First-principles data

According to r2SCAN-D4/SMD//B3LYP-D4, the breaking of the silicon–silicon bond in SiF3-SiF3 (a molecular model of silicon) by the HF2⁻ ion in water (3 additional explicit water molecules, 1 M etchant, associative mechanism) (remark: this method missed its lab check) has a Gibbs energy of the product complex relative to the separated reactants (25 °C) of -193.9 kJ/mol.